{"compound": "Sr2HfZrO6", "space_group": "#87", "method": "BLYP", "remark": "doubtful", "hole conductivity effective mass (directional harmonic mean) [m_0]": 2.386}
{"compound": "ordered Ge0.125Si0.875", "space_group": "#215", "system": "ε_biax = -2.25% in the (001) plane, all other strains zero", "method": "GFN1-xTB (tight binding)", "remark": "without LO-TO splitting", "highest phonon wavenumber at q = 0 (without LO–TO splitting) [cm⁻¹]": 477}
{"compound": "InAl5As2Sb4", "space_group": "#156", "method": "r2SCAN", "CBM effective mass [m_0]": 0.10}
{"compound": "Bi2InSbSe6", "system": "sheet", "method": "r²SCAN+D3(BJ)", "remark": "doubtful", "ionization energy [eV]": 5.70}